Crystal, Symmetry, Case, Method, Minimum direct G0W0 band gap with spin-orbit coupling (HSE06 starting point) [eV], "Smallest vertical gap relative to the band gap Eg, both from HSE06-based G₀W₀ with spin-orbit effects included [eV]"
Sc₃Ga₅O₁₂, Ia3̄d, start: HSE06, G0W0 from HSE06 (with r2SCAN's spin-orbit coupling added), 6.54, 0.00
CaCrO4, I41/amd, start: HSE06, G0W0 from HSE06, 5.22, 0.00
BaLa₄Ti₄O₁₅, P3c1, start: HSE06, G0W0 from HSE06 (with r2SCAN's spin-orbit coupling added), 5.21, 0.06